Computed values

a free-standing (111) film of 8 cation layers cut from monoclinic (P21/c) HfO2 (with 4 H2O taken up on each face per 49 Å² cell) was studied in LDA on r2SCAN+rVV10 geometries (remark: the same calculation in r2SCAN+rVV10 missed its lab check), where its surface energy per unit area (mean of both faces, relative to the crystal and free H2O at 0 K) equals -0.53 J/m² and its energy of adsorption on the initially bare film, per H2O (negative when energetically favoured) equals -1.652 eV.
an isolated slab with 6 metal-atom layers built from bulk P21/c ZrO2 in the (001) orientation (27 Å² surface cell, 2 × (one O swapped for 2 F) on each of the top and bottom faces) was studied in r2SCAN on r2SCAN+rVV10 geometries (remark: not checked against measurements), where its surface energy per unit area (mean of both faces, relative to the crystal and free HF and H2O at 0 K) equals -1.10 J/m², its relative energy (references: monoclinic P21/c bulk, free HF and free H2O, 0 K) equals -306.6 meV per cation, its substitution energy per O replaced with 2 F, relative to the clean slab, with HF as reactant and H2O as by-product (negative if exothermic) equals -2.243 eV and its abs(E_vac(top face) − E_vac(bottom face)) equals 0.00 eV.